Simulation summary

When Zn2NH2F3 (Cmcm, #63) is calculated with r²SCAN, the incompressibility is 23 GPa. We ran r²SCAN on Mn2Co8Ir10B (P63/mmc) and found that its incompressibility is 256 GPa. When Sr2InSbO6 (P21/c) is calculated with r²SCAN, the incompressibility is 153 GPa. When IrMg2B2 (P4/mbm, #127) is calculated with r²SCAN, the incompressibility is 152 GPa. We ran r²SCAN+rVV10 on Be2HfMg3B26 (P1, #1) and found that its incompressibility is 178 GPa. When Hf2Sc6Mg3Te16 (P-3m1, #164) is calculated with r²SCAN+rVV10, the incompressibility is 34 GPa. We ran r²SCAN on GaAg2O3 (P63/mcm, #193) and found that its incompressibility is 142 GPa. When B-niobium(V) oxide (C2/c, #15) is calculated with GGA-PBEsol, the incompressibility is 116 GPa. When Bi4Pt3Te2 (P31m, #157) is calculated with r²SCAN+rVV10, the incompressibility is 53 GPa. We ran r²SCAN+rVV10 on Ga2BaTe4 (P422, #89) and found that its incompressibility is 26 GPa. When MoBi6O9Cl6 (P21/m, #11) is calculated with r²SCAN+D4, the incompressibility is 56 GPa. When Ga2CoFe4 (R-3m, #166) is calculated with r²SCAN, the incompressibility is 149 GPa. When Mg5RhPd5Pb (P4/mmm) is calculated with r²SCAN, the incompressibility is 105 GPa. We ran r²SCAN on Ga2Zn2Rh8CsAs3 (P4/mmm, #123) and found that its incompressibility is 86 GPa. When Ag32SbO16N15S8 (P1, #1) is calculated with r²SCAN, the incompressibility is 60 GPa. We ran GGA-PBEsol on AuMoN2 (P63/mmc) and found that its incompressibility is 252 GPa.